Within GFN1-xTB (tight binding), Mo2 S7 Se1 W2 (No. 156) (external pressure of 0.5 GPa) (remark: doubtful: it relaxed to a cell whose proportions differ from the given one's by over 8%) is found to have a volume of 17.4 Å³/atom.